{"formula": "Ba2LaBiO6", "sg": "C2/m", "case": "(010) surface plane", "xc": "r2SCAN+rVV10", "E_surf [J/m2]": 1.1}
{"formula": "α-SrSiO3", "case": "neutral oxygen vacancy", "xc": "r2SCAN", "ΔM_tot per vacancy [Bohr magnetons]": 0.00}